{"formula": "O diffusion along the Σ13 (31-40)[0001] symmetric tilt grain boundary in hcp Ru", "xc": "r2SCAN", "remark": "this method missed its lab check", "energy change on segregation from the lowest-energy site in bulk Ru (negative if energetically favourable) [eV]": -1.84}
{"formula": "wurtzite GaN with 16.7% Y on the cation sublattice", "case": "(0001) film, -1% biaxial strain, one Ga₄₀Y₈N₄₈ SQS", "xc": "LDA", "remark": "the same calculation in r2SCAN+rVV10 missed its lab check", "basal-plane high-frequency permittivity ε∞,11, 3 ∥ c": 6.07, "high-frequency dielectric constant parallel to the c axis": 6.23}
{"formula": "gaseous [AlH3]2", "case": "name: aluminium trihydride dimer", "xc": "ωB97M-V//ωB97X-D3(BJ)", "H 1s contribution to the orbital from which the electron is removed in vertical ionisation [%]": 71, "Al 3p contribution to the orbital from which the electron is removed in vertical ionisation [%]": 26, "root-mean-square radius of the orbital emptied on vertical ionisation [Å]": 2.5}
{"formula": "gas-phase dissociation hmds → (CH3)3SiN + SiMe3", "case": "parent molecule: bis(trimethylsilyl)aminyl radical", "xc": "CCSD(T)//ωB97X-D3(BJ)", "remark": "not checked against measurements", "bond dissociation energy at 0 K [eV]": 4.40}
{"formula": "MoO2Br2 adsorbed on Mo(110) precovered with 10.7 H per nm²", "case": "1.12 nm² cell", "xc": "RPBE//rev-vdW-DF2", "remark": "the same calculation in rev-vdW-DF2 missed its lab check on clean surfaces; it may split as it lands", "chemisorption or physisorption energy (negative if bound) [eV]": -2.34, "adsorption energy penalty vs. the clean surface (positive = weaker binding) [eV]": 0.96}
{"formula": "chlorinated (110) face of rutile-phase TiO₂ carrying 2.6 terminally bound and 2.6 bridge-bonded chlorine atoms per nm²", "case": "etch step *TiCl2 + *O + HF(g) + HF(g) → *TiCl2-F + *O-H + HF(g) (HF splitting its H-F bond over TiCl2 and O, with a second HF as the proton's relay), initial-state bond distances from one Ti at the site: 1.83, 1.84, 1.96 and 2.01 Å to O, 2.47 and 2.50 Å to Cl, surface cell of 1.15 nm²", "xc": "HSE06-D3(BJ)//r2SCAN+rVV10", "remark": "not checked against measurements; includes the strain of a crowded layer; other bonds change too; sensitive to the slab's thickness; the product isn't quite the equation's", "energy of reaction between the separated reactants and the separated products [eV]": -0.44, "reaction energy to the adsorbed products, referenced to the separated reactants, excluding desorption [eV]": -1.40, "energy of the desorbed gaseous product relative to its adsorbed state [eV]": 0.96}
{"formula": "H-covered Si(001)-2×1, with one C atom as the first atom's partner in its dimer", "case": "reaction H* + H* → H2(g) (recombinative desorption) at neighbouring atoms of two dimers in one row (Si-H and Si-H), 2.36 nm² cell", "xc": "transition-state theory on HSE06-D3(BJ)//r2SCAN+rVV10", "remark": "r2SCAN+rVV10 missed its lab check on barriers", "log₁₀ of the first-order rate constant for barrier crossing at 400 °C, in s⁻¹": -3.5, "log₁₀ of the first-order rate constant for barrier crossing at 600 °C, in s⁻¹": 0.6, "log₁₀ of the first-order rate constant for barrier crossing at 800 °C, in s⁻¹": 3.2, "log₁₀ of the first-order rate constant for barrier crossing at 1000 °C, in s⁻¹": 5.0}
{"formula": "a-SiO₂ in the dried state (surface concentration of free OH: 1.4/nm²) with Si sites that are strained and exposed", "case": "reaction PH2(tBu) → C4H10P* + H* (by P-H scission, with the H going to the surface's O, opening one of the surface's Si-O bonds; PH2(tBu) = (tert-butyl)phosphine), A = 1.45 nm², P = 10 Pa", "xc": "transition-state theory on HSE06-D3(BJ)//r2SCAN+rVV10", "remark": "r2SCAN+rVV10 missed its lab check on sticking probabilities; one patch of a glass that a learned potential made; the slab has a lower form", "Arrhenius activation energy Ea with the adsorbed state as initial state, T = 250 °C [eV]": 0.94, "lg(k/s⁻¹) for the reaction starting from the adsorbed state, 250 °C": 4.1, "base-10 logarithm of the reverse rate coefficient in s⁻¹ at 250 °C": 2.6, "lg(rf / s⁻¹) per site, reverse reaction excluded, T = 250 °C": 2.9}
{"formula": "amorphous InGaZnO4", "case": "O atom (bonded to 1 In, 1 Ga and 1 Zn; 2.91 Å from the defect) at an O vacancy holding two H (charge 0; as two H on metals; the missing O was bonded to 1 Ga and 2 Zn; nearest metals Zn at 1.5 Å, Zn at 2.7 Å, Zn at 2.8 Å, Zn at 3.5 Å and Ga at 3.5 Å)", "xc": "r2SCAN", "remark": "such values missed their lab check; a learned potential made the glass; the structure isn't a minimum in HSE06; includes a lasting rearrangement of the glass", "¹⁷O C_Q [MHz]": 5.16, "EFG tensor asymmetry": 0.21}
{"formula": "a-Al₂O₃ with a surface OH coverage of 7.2 per nm²", "case": "reaction O-H* + SiMe3(OMe) → O-SiMe3* + MeOH (SiMe3(OMe) = methoxytrimethylsilane), lateral cell area: 1.11 nm²", "xc": "r2SCAN+rVV10", "remark": "this method missed its lab check on barriers; crowded by its periodic images; one patch of a glass that a learned potential made; the slab has a lower form", "activation energy from the adsorbed state [eV]": 1.34, "apparent barrier (transition state vs. separated reactants) [eV]": 0.15}
{"formula": "the gas-phase reaction BiEt3 + NH3 → BiEt2(NH2) + C2H6", "xc": "r2SCAN-D4//PBE0-D3(BJ)", "remark": "not checked against measurements", "molar enthalpy of reaction, Δ_rH_m, at 298 K [kJ mol⁻¹]": -12.8}
{"formula": "stack of monoclinic HfO2(010) between Mo(110) electrodes with 5.6 more O per nm²", "case": "interface #1", "xc": "PBEsol", "remark": "one small model of the interface; the same calculation in HSE06 failed its lab check on electron barriers", "barrier for holes between the metal Fermi level and the oxide valence band edge [eV]": 2.92}